[N12] RhNb [Pmma]: density of states within about 0.4 eV of the Fermi level = 0.924 states/eV per atom
[r2SCAN+rVV10] CoMnV6 [Cmmm], Cmmm order: density of states within about 0.4 eV of the Fermi level = 0.837 states/eV per atom, energy relative to the P4/mmm order = -0.336 meV/atom
[MS2] FeScSi [Pnma]: density of states within about 0.4 eV of the Fermi level = 0.907 states/eV per atom
[HSEsol] Al6Ni4RuIr [I4mm]: density of states within about 0.4 eV of the Fermi level = 0.234 states/eV per atom
[BEEF-vdW] SnMnS4 [P2/m], spins alternating (100) planes: density of states within about 0.4 eV of the Fermi level = 0.190 states/eV per atom, largest spin moment on one atom = 2.987 μB
[hybrid DFT (HSE06)] Mo2VSi3C6 [P3m1], +2% uniaxial strain along [1-100]: density of states within about 0.4 eV of the Fermi level = 0.200 states/eV per atom
[DFT (r2SCAN)] NbTi3Se8 [P-6m2]: density of states within about 0.4 eV of the Fermi level = 0.607 states/eV per atom
[DFT (r2SCAN)] ordered Mg2PdGa0.5Al0.5 [P-62m] (remark: doubtful: the k-mesh, or the interpolation on it, may be too coarse): density of states within about 0.4 eV of the Fermi level = 0.270 states/eV per atom
[SCAN] HfSc5N6 [C2/m], -1.5% uniaxial strain along [100]: density of states within about 0.4 eV of the Fermi level = 0.121 states/eV per atom
[DFT (r2SCAN)] Al8AgNi6Ir [Cmmm]: density of states within about 0.4 eV of the Fermi level = 0.381 states/eV per atom
[DFT (r2SCAN)] ordered Ga2CS0.5Te0.25Se0.25 [Imm2], on the lattice of Sc8C4S2TeSe: density of states within about 0.4 eV of the Fermi level = 0.149 states/eV per atom
[SCAN+rVV10] BiPdGd [P4/nmm]: density of states within about 0.4 eV of the Fermi level = 0.605 states/eV per atom, spin polarisation near the Fermi level = -31.10 %, largest spin moment on one atom = 6.991 μB
[hybrid DFT (HSE06)] Bi2HgAgSr2 [P3m1], +1.5% biaxial strain in the (0001) plane: density of states within about 0.4 eV of the Fermi level = 0.199 states/eV per atom
[mBEEF] AlLa2 [Pnma]: density of states within about 0.4 eV of the Fermi level = 0.851 states/eV per atom
[N12] AlFe2RuC [P4/mmm], spins parallel: density of states within about 0.4 eV of the Fermi level = 0.961 states/eV per atom, spin polarisation near the Fermi level = -32.63 %, largest spin moment on one atom = 0.583 μB
[HSE06+D3(BJ)] AgSb2F12 [P-1], +1.6% biaxial strain in the (001) plane (remark: doubtful: the average over energy may be far from the value at the Fermi level itself, and can even change the other way): density of states within about 0.4 eV of the Fermi level = 0.170 states/eV per atom
[HISS] PtNi2IrSc2 [C2/c]: density of states within about 0.4 eV of the Fermi level = 0.548 states/eV per atom
[WC] In3HgZn2Ba6 [Immm], +6.75% shear strain between [010] and [100]: density of states within about 0.4 eV of the Fermi level = 0.767 states/eV per atom
[hybrid DFT (HSE06)] Al4Ir6Rh3Ag3 [Cm], at 2 GPa: density of states within about 0.4 eV of the Fermi level = 0.575 states/eV per atom
[DFT (r2SCAN)] Al3NiPt2Zr2Hf [Imm2]: density of states within about 0.4 eV of the Fermi level = 0.405 states/eV per atom
[DFT (r2SCAN)] Ru2Ir9Co [P4/mmm], +1% biaxial strain in the (100) plane, other dimensions held: density of states within about 0.4 eV of the Fermi level = 0.922 states/eV per atom, spin polarisation near the Fermi level = -2.74 %
[r2SCAN+D3(BJ)-ATM] Ga2AlCu3Te6 [Cm], Cm order with 40% unlike pairs: density of states within about 0.4 eV of the Fermi level = 0.150 states/eV per atom
[DFT (r2SCAN)] Ti2CrPt9 [P4/mmm], -2% biaxial strain in the (110) plane: density of states within about 0.4 eV of the Fermi level = 0.614 states/eV per atom, spin polarisation near the Fermi level = 37.38 %, largest spin moment on one atom = 3.403 μB
[hybrid DFT (HSE06)] Al2CoRu2Nb [Pmma]: density of states within about 0.4 eV of the Fermi level = 0.233 states/eV per atom, spin polarisation near the Fermi level = 8.67 %, largest spin moment on one atom = 0.991 μB
[DFT (r2SCAN)] MoCuO4 [P4/nbm]: density of states within about 0.4 eV of the Fermi level = 0.524 states/eV per atom, spin polarisation near the Fermi level = -87.10 %, largest spin moment on one atom = 0.611 μB
[r2SCAN+D3(BJ)] Zr4S2Se5Te [P3m1], +1.5% biaxial strain in the (0001) plane (remark: doubtful): density of states within about 0.4 eV of the Fermi level = 0.214 states/eV per atom
[hybrid DFT (HSE06)] PdCN2 [P6_3/mmc] (remark: doubtful: a missing or small moment may come from starting with too little spin, or none): density of states within about 0.4 eV of the Fermi level = 0.131 states/eV per atom
[hybrid DFT (HSE06)] Ga2Fe3Si4 [Cmcm], on the lattice of Fe3Al2Si4: density of states within about 0.4 eV of the Fermi level = 0.137 states/eV per atom
[DFT (LDA)] Hf4CP [I41md]: density of states within about 0.4 eV of the Fermi level = 0.480 states/eV per atom
[r2SCAN+D4] C24H12Cl4N4O2S8 [P-1], at 2 GPa: density of states within about 0.4 eV of the Fermi level = 0.071 states/eV per atom
[DFT (LDA)] Co4TaTi3Ge4 [Pmm2]: density of states within about 0.4 eV of the Fermi level = 0.927 states/eV per atom
[r2SCAN+D3(BJ)] ordered NbPtSe2.5Te1.5 [P3m1] (remark: doubtful: the average over energy may be far from the value at the Fermi level itself, and can even change the other way): density of states within about 0.4 eV of the Fermi level = 0.485 states/eV per atom